Computed values

Within r²SCAN, a W-site vacancy (V(W)) in WSi₂ [I4/mmm, tetragonal] (remark: not checked against measurements; uses lower magnetic states in which it wasn't relaxed) is found to have a ΔV_m for basal-plane hops of 4.9 Å³, a ν* (Vineyard), ⊥ c of 360 THz and an unstable-mode frequency (magnitude) at the saddle point for a jump in the ab plane of 3.4 THz.